Computed values

Task: estimate the r²SCAN result for gallium tantalate (GaTaO₄) (#65) (T = 600 K).
Answer: a-axis lattice thermal conductivity of a single 100 nm grain 5.0 W/mK, phonon thermal conductivity in the b direction inside one 100 nm grain 2.7 W/mK and single-grain lattice thermal conductivity κl (c axis, 100 nm grain) 8.5 W/mK

Q: What does r²SCAN+rVV10 give for CoNb₂S₆ (#2)?
A: The ⟨ωph⟩ is 250 1/cm, the Debye temperature θD from the average phonon frequency is 479 K, the largest gap in the vibrational density of states (VDOS) is 0 1/cm, the zero-point energy is 46.5 meV atom⁻¹ and the constant-volume specific heat capacity at 298 K is 0.449 J/g·K.

Q: What does r²SCAN+U give for Cs₂F₆NaV (#12)?
A: The magnetization M is 0.20 μB/atom.

Q: What does r²SCAN+SOC give for holes in Sr3Sc4O9 (R3) (remark: The holes are so heavy that they may hop rather than move in bands, which the calculation assumes)?
A: The highest power factor normalised by the relaxation time at 300 K is 15 ×10¹⁰ W/(m K² s), the highest power factor normalised by the relaxation time at 600 K is 19 ×10¹⁰ W/(m K² s) and the highest power factor normalised by the relaxation time at 900 K is 20 ×10¹⁰ W/(m K² s).

Task: estimate the r²SCAN result for LaRh₃Si₂ (#74).
Answer: phonon energy at which the cumulative resistivity at 77 K reaches 50% of its total 12 meV

Q: What does r²SCAN+SOC give for p-type carriers in Ag₂In₂S₆Si (#9)?
A: The 900 K Seebeck coefficient when doped to 1e+18 carriers per cubic centimeter is 742 uV/K, the 900 K Seebeck coefficient when doped to 1e+19 carriers per cubic centimeter is 545 uV/K, the 900 K Seebeck coefficient when doped to 1e+20 carriers per cubic centimeter is 350 uV/K and the 900 K Seebeck coefficient when doped to 1e+21 carriers per cubic centimeter is 172 uV/K.

Q: What does r²SCAN+U give for F₆WZn (#148)?
A: The F_vib(50 K) is 48 meV atom⁻¹, the F_vib(100 K) is 45 meV atom⁻¹, the F_vib(200 K) is 30 meV atom⁻¹, the F_vib(298 K) is 7 meV atom⁻¹, the F_vib(600 K) is -105 meV atom⁻¹ and the F_vib(1000 K) is -311 meV atom⁻¹.

Task: estimate the r²SCAN result for ordered CuIn₀.₅Ga₀.₅O₂ (#164) (T = 600 K).
Answer: frequency ω at which the normalized cumulative κL reaches 50% 62 1/cm and frequency ω at which the normalized cumulative κL reaches 90% 183 1/cm

Task: estimate the HSE06+SOC result for electron transport in AsTeY (#62).
Answer: 900 K Seebeck coefficient when doped to 1e+18 carriers per cubic centimeter -42 uV/K, 900 K Seebeck coefficient when doped to 1e+19 carriers per cubic centimeter -42 uV/K, 900 K Seebeck coefficient when doped to 1e+20 carriers per cubic centimeter -47 uV/K and 900 K Seebeck coefficient when doped to 1e+21 carriers per cubic centimeter -54 uV/K

Task: estimate the r²SCAN result for PtGeTe (P213) (at 300 K).
Answer: 3rd-order/2nd-order force ratio in percent for thermal displacements with classical statistics 14, four-phonon percentage of the total scattering rate of heat-carrying phonons 3 and percentage of lattice thermal conductivity from wave-like tunnelling 0.00

Q: What does r²SCAN+rVV10 give for LaY2In3Te6 (C2/m) (remark: without LO-TO splitting)?
A: The highest optical phonon frequency at Γ is 169 1/cm.

Q: What does r²SCAN+rVV10 give for Ga3AlSe4 (P63mc) (at 300 K)?
A: The median speed of heat-carrying phonons along the highest-κ direction is 1.8 km/s and the τ_median of heat carriers along the axis of largest κ is 40 ps.

Task: estimate the r²SCAN+SOC result for InLaOSe₂ (#129) (remark: The undoped crystal's own electrons and holes change the coefficient by 10 μV/K or more up to 10¹⁸ per cm³ at 900 K, and the second set's often at heavier doping and lower temperature too. Those values hang on the gap, and on giving electrons and holes the same relaxation time. r2SCAN usually makes a gap too narrow. HSE06 gives these bands a gap of 1.59 eV).
Answer: intrinsic carrier density at 600 K 3.6e+15 per cm³ and intrinsic carrier density at 900 K 2.2e+17 per cm³

Task: estimate the r²SCAN result for cesium 5-azidotetrazolate (CsCN₇) (#19).
Answer: F_vib(50 K) 117 meV atom⁻¹, F_vib(100 K) 113 meV atom⁻¹, F_vib(200 K) 99 meV atom⁻¹, F_vib(298 K) 79 meV atom⁻¹, F_vib(600 K) -10 meV atom⁻¹ and F_vib(1000 K) -175 meV atom⁻¹

Q: What does PBEsol on HSE06 bands give for electron transport in zincblende gallium arsenide (#216)?
A: The all-valley density-of-states mass m_DOS at 300 K is 0.064 mₑ, the band-edge effective density of states at T = 300 K is 0.040 ×10¹⁹ per cm³, the modeled Seebeck coefficient at a carrier concentration of 1 × 10¹⁸ cm⁻³ and 300 K is -130 uV/K, the modelled peak thermoelectric power factor at 300 K is 29 μW/(cm K²), the high-frequency relative permittivity is 11.3 and the total dielectric constant (electronic + ionic) is 13.3.

Q: What does r²SCAN+U give for 8H hexagonal perovskite Ba₂CrO₆Ta?
A: The percentage lattice strain Δa/a at 1% volume dilatation is 0.34 and the percent change in lattice parameter c per 1% change in volume is 0.31.

Task: estimate the r²SCAN+U result for manganese(II) metaphosphate (MnP₂O₆) (#15) (T = 300 K).
Answer: median speed of the phonons responsible for heat conduction along the hardest heat-flow direction 2.0 km/s and median relaxation time of heat-carrying phonons along the lowest-κ direction 7.3 ps

Task: estimate the r²SCAN+SOC result for electron transport in Ag₄CaF₆ (#1) (remark: The undoped crystal's own electrons and holes change the coefficient by 10 μV/K or more up to 10¹⁸ per cm³ at 900 K, and the second set's often at heavier doping and lower temperature too. Those values hang on the gap, and on giving electrons and holes the same relaxation time. r2SCAN usually makes a gap too narrow. HSE06 gives these bands a gap of 2.35 eV).
Answer: 300 K Seebeck coefficient when doped to 1e+18 carriers per cubic centimeter -422 uV/K, 300 K Seebeck coefficient when doped to 1e+19 carriers per cubic centimeter -230 uV/K and 300 K Seebeck coefficient when doped to 1e+20 carriers per cubic centimeter -78 uV/K

Q: What does r²SCAN give for Sc6Sn2O (P-3m1)?
A: The upper limit of the phonon spectrum is 384 1/cm, the ⟨ωph⟩ is 189 1/cm, the Debye temperature θD from the average phonon frequency is 363 K, the largest gap in the vibrational density of states (VDOS) is 44 1/cm, the zero-point energy is 35.2 meV atom⁻¹ and the constant-volume specific heat capacity at 298 K is 0.397 J/g·K.

Task: estimate the r²SCAN and HSE06 result for Cr₃InMg₂S₈ (#166).
Answer: high-frequency relative permittivity 6.29, ionic contribution to the dielectric constant 3.78, index of refraction (n) 2.51, Δn 0.097, reflectivity below the band gap 0.185 and electronic polarizability volume 42.1 Å³ per formula unit

Q: What does HSE06+SOC give for p-type carriers in ordered AgBSe₁.₅S₀.₅ (#5)?
A: The 600 K Seebeck coefficient when doped to 1e+18 carriers per cubic centimeter is 695 uV/K, the 600 K Seebeck coefficient when doped to 1e+19 carriers per cubic centimeter is 498 uV/K, the 600 K Seebeck coefficient when doped to 1e+20 carriers per cubic centimeter is 312 uV/K and the 600 K Seebeck coefficient when doped to 1e+21 carriers per cubic centimeter is 152 uV/K.

Q: What does r²SCAN give for Hf3Ni4Bi2Sb2 (I-42m)?
A: The root-mean-square displacement of hafnium along the c axis at 298 K is 0.065 Å, the 298 K rms displacement ⟨u_⊥c²⟩^(1/2) of hafnium atoms is 0.064 Å, the root-mean-square displacement of nickel along the c axis at 298 K is 0.072 Å, the 298 K rms displacement ⟨u_⊥c²⟩^(1/2) of nickel atoms is 0.071 Å, the root-mean-square displacement of bismuth along the c axis at 298 K is 0.062 Å and the 298 K rms displacement ⟨u_⊥c²⟩^(1/2) of bismuth atoms is 0.078 Å.

Q: What does r²SCAN+SOC give for p-type carriers in wurtz-stannite AgCd₂GaSe₄ (remark: The undoped crystal's own electrons and holes change the coefficient by 10 μV/K or more up to 10¹⁸ per cm³ at 900 K, and the second set's often at heavier doping and lower temperature too. Those values hang on the gap, and on giving electrons and holes the same relaxation time. r2SCAN usually makes a gap too narrow. HSE06 gives these bands a gap of 1.46 eV)?
A: The highest power factor normalised by the relaxation time at 300 K is 5.0 ×10¹⁰ W/(m K² s), the highest power factor normalised by the relaxation time at 600 K is 14 ×10¹⁰ W/(m K² s) and the highest power factor normalised by the relaxation time at 900 K is 24 ×10¹⁰ W/(m K² s).

Q: What does r²SCAN give for GeLu₂O₅ (#15)?
A: The highest polar LO phonon frequency is 863 1/cm.

Task: estimate the HSE06+SOC result for electrons in Rb2C6O4Br2·2H2O (P21/c) (remark: The electrons are so heavy that they may hop rather than move in bands, which the calculation assumes).
Answer: highest power factor normalised by the relaxation time at 300 K 5.0 ×10¹⁰ W/(m K² s), highest power factor normalised by the relaxation time at 600 K 5.9 ×10¹⁰ W/(m K² s) and highest power factor normalised by the relaxation time at 900 K 5.6 ×10¹⁰ W/(m K² s)

Q: What does r²SCAN give for F₂Mg₃O₄Si (#62)?
A: The root-mean-square displacement of Mg along one axis at 0 K is 0.049 Å, the root-mean-square displacement of Si along one axis at 0 K is 0.040 Å, the root-mean-square displacement of O along one axis at 0 K is 0.052 Å and the root-mean-square displacement of F along one axis at 0 K is 0.058 Å.

Q: What does r²SCAN give for GaLiO₆Se₂ (#122) (T = 300 K)?
A: The frequency ω at which the normalized cumulative κL reaches 50% is 52 1/cm and the frequency ω at which the normalized cumulative κL reaches 90% is 106 1/cm.

Task: estimate the r²SCAN+SOC result for holes in MgCd7Te8 (F-43m).
Answer: 600 K Seebeck coefficient when doped to 1e+18 carriers per cubic centimeter 574 uV/K, 600 K Seebeck coefficient when doped to 1e+19 carriers per cubic centimeter 377 uV/K, 600 K Seebeck coefficient when doped to 1e+20 carriers per cubic centimeter 191 uV/K and 600 K Seebeck coefficient when doped to 1e+21 carriers per cubic centimeter 59 uV/K

Task: estimate the r²SCAN+rVV10 result for ordered Ba₀.₂₅Sr₀.₇₅S (#123) (T = 300 K).
Answer: frequency at 50% cumulative lattice thermal conductivity for 100 nm grains 74 1/cm and frequency at 90% cumulative lattice thermal conductivity for 100 nm grains 131 1/cm

Task: estimate the r²SCAN+rVV10 result for ordered W₀.₇₅Mo₀.₂₅Se₁.₅S₀.₅ (#156) (T = 600 K).
Answer: median speed of heat-carrying phonons along the highest-κ direction 2.3 km/s and τ_median of heat carriers along the axis of largest κ 27 ps

Q: What does r²SCAN+rVV10 give for zinc tin arsenide (ZnSnAs₂) (#160) (T = 300 K)?
A: The phonon thermal conductivity (κph) is 15 W/mK, the κL (isotopically pure) is 16 W/mK, the lattice contribution to the thermal conductivity with 100 nm grains is 6.5 W/mK, the phononic thermal diffusivity is 9.6 mm²/s, the volumetric heat capacity at constant volume is 1.57 MJ/(m³ K) and the anharmonic phonon linewidth as a percentage of phonon frequency (weighted by heat capacity) is 1.2.
In experiments on ZnSnAs2 (chalcopyrite, I-42d), the thermal conductivity is 15 W/(m K) (300 K).

Q: What does r²SCAN+U and HSE06 give for CuAl2CrTi2S8 (Cm) (remark: signs depend on the cell's orientation)?
A: The piezoelectric coefficient d11 is 1.7 pC/N, the piezoelectric coefficient d12 is -1.0 pC/N, the piezoelectric coefficient d13 is -0.2 pC/N, the piezoelectric coefficient d15 is 2.9 pC/N, the piezoelectric coefficient d24 is 1.4 pC/N and the piezoelectric coefficient d26 is -5.4 pC/N.